Calculated properties

| Crystal | Symmetry | System | Functional | Remark | Result | experiment |
|---|---|---|---|---|---|---|
| tetragonal Pt2FeMn | #123 | on the lattice of MnFeNi2 | DFT-PBE | - | average nearest-neighbor distance ⟨dNN⟩ 2.529 Å; mean Pt-site bond distance (CN = 12) 2.562 Å | - |
| Sn4S5Se3 | Cm | Cm order with 33% unlike pairs | MACE-MPA-0 (machine-learned potential) | doubtful: it includes the strain energy of another functional's geometry | enthalpy of formation -0.35 eV per atom | - |
| triclinic In2AgRbBr8 | #2 | at 4 GPa | GLLB-SC | - | conduction-band effective mass 0.40 m₀ | - |
| Zr2TiMoSe8 | P2/m | - | PBE+D3(BJ) | - | minimum first-shell distance around Se 2.558 Å; maximum first-shell bond length around selenium 2.668 Å | - |
| Ge4SSe2Te | Pmm2 | - | MACE-MPA-0 (machine-learned potential) | without LO-TO splitting | ω_max(Γ) 240 cm⁻¹ | - |
| Ca2ScNbO6 | I4/m | - | revPBE | doubtful: it includes the strain energy of another functional's geometry | enthalpy of formation -2.93 eV per atom | - |
| SrPbRu2O6 | Pmn21 | - | DFT-r2SCAN | - | magnetization M 0.40 Bohr magnetons per atom | - |
| orthorhombic GaB3N2P2 | #25 | at 4 GPa | rVV10 | - | maximum first-shell bond length around phosphorus 2.043 Å; volumetric strain -9.092 % | - |
| trigonal Al2Ga | #164 | +2.4% biaxial strain in the (0001) plane | DFT-PBEsol | doubtful: the k-mesh, or the interpolation on it, may be too coarse | volume per atom 17.0 Å³ per atom | - |
| tetragonal TaTiBa2O6 | #123 | +2.25% shear strain between [100] and [001] | DFT-PBE | - | min. optical phonon freq. at Γ (imag. as negative) 93.83 cm⁻¹ | - |
| rhombohedral AgNi | #166 | - | AM05 | - | mean Fermi speed 2.999 10⁵ m/s; highest spin moment of any atom 0.407 Bohr magnetons | - |
| CdHg2Zn2Te5 | Imm2 | +2.25% uniaxial strain along [100] | PET-OMAD-S+D3(BJ) (machine-learned potential) | - | volume per atom 30.8 Å³ per atom | - |
| rocksalt LiCl | - | - | DFT-PBE | - | Debye characteristic temperature from elastic data 430.5 K | Debye temperature = 422 K (calorimetric, low-temperature limit) |
| Cu2Cd2N | P4/mmm | at 6 GPa | DFT-PBE | - | calculated band gap Eg 0.00 eV | - |
| orthorhombic SiGe | #51 | - | rSCAN | - | calculated band gap Eg 0.58 eV | Si0.5Ge0.5 (alloy, amorphous): optical gap = 1.43 eV (film, hydrogenated a-Si,Ge:H, about 50 at.% Ge, magnetron sputtered, Tauc plot) |
| tetragonal Ni2Pd3CoSi3 | #119 | - | DFT-PBEsol | - | enthalpy of formation -0.17 eV per atom | - |